DFT results

| Formula | Space group | System | Method | Remark | Principal component of A(¹⁷O) with the smallest absolute value [MHz] | Oxygen-17 hyperfine interaction tensor eigenvalue with the middle absolute value [MHz] | ¹⁷O HFC principal value A_ii (greatest in magnitude) [MHz] | Core spin-polarisation contribution to A_iso(¹⁷O) [MHz] |
|---|---|---|---|---|---|---|---|---|
| polar orthorhombic HfO2 | Pca21 | Ta-La pair (Ta(Hf)–La(Hf)), charge -1, spin 1/2, about C1 symmetry, nucleus: O with 1 Ta at 2.13 Å and 3 Hf at 2.14 to 2.23 Å, 2.13 Å from the atom with the most spin | HSE06 | the electron may be partly the host's own | 2.20 | 3.02 | -8.81 | 1.84 |